PBEsol predicts that a neutral Br vacancy (V_Br) in cubic Cs2MoBr6 [Fm-3m] (36-atom cell) has a density of states N(E) averaged over approximately EF ± 0.4 eV of 0.408 states/eV per atom, a near-EF spin polarization of 99.77 %, a total magnetic moment per cell of 9 μ_B and a largest on-site spin moment of 1.688 μ_B.
r2SCAN gives a Sn-on-Si substitution (Sn_Si) in trigonal NiSiP2 [P3m1] (11.1% Sn) a density of states N(E) averaged over approximately EF ± 0.4 eV of 0.363 states/eV per atom.
optB88-vdW gives a Cu-on-Hf substitution (Cu_Hf) in hexagonal Hf2S [P63/mmc] (1 in 16) a density of states N(E) averaged over approximately EF ± 0.4 eV of 0.432 states/eV per atom.
MS1 gives a B-on-N substitution (B_N) (next to 6 Nb) in hexagonal Nb3MoN4 [P-6m2] (1 in 16) a density of states N(E) averaged over approximately EF ± 0.4 eV of 0.345 states/eV per atom.
PBEsol gives a neutral Ge antisite on the Pt site (Ge_Pt) in cubic IrPtGe [F-43m] (24-atom cell) a density of states N(E) averaged over approximately EF ± 0.4 eV of 0.288 states/eV per atom.
HSE06 predicts that a Mo-on-Cr substitution (Mo_Cr) in C11b Cr2Al [I4/mmm] (25% Mo) has a density of states N(E) averaged over approximately EF ± 0.4 eV of 0.464 states/eV per atom.
v2-sregTM gives cubic Cu3AsS4 [P-43m] a density of states N(E) averaged over approximately EF ± 0.4 eV of 0.382 states/eV per atom.
r2SCAN+SOC gives tetragonal YAu2GaAl [P4/nmm] a density of states N(E) averaged over approximately EF ± 0.4 eV of 0.408 states/eV per atom.
r2SCAN+D3(BJ) predicts that In substituting for Zn in MgZnGa [P-6m2] (1 in 12) has a density of states N(E) averaged over approximately EF ± 0.4 eV of 0.259 states/eV per atom.
r2SCAN predicts that ZrMo2 Laves phase has a density of states N(E) averaged over approximately EF ± 0.4 eV of 0.570 states/eV per atom.
rev-vdW-DF2 gives tetragonal ordered V2Se0.25S0.75 [I4mm] a density of states N(E) averaged over approximately EF ± 0.4 eV of 0.774 states/eV per atom and a V2Se–V2S mixing energy (P4/nmm endmembers as reference) of 0.258 meV atom⁻¹.
PBEsol gives a Sn-on-Ga substitution (Sn_Ga) in tetragonal Mg4Au3Ga [P4/mmm] (1 in 4) (remark: doubtful) a density of states N(E) averaged over approximately EF ± 0.4 eV of 0.280 states/eV per atom.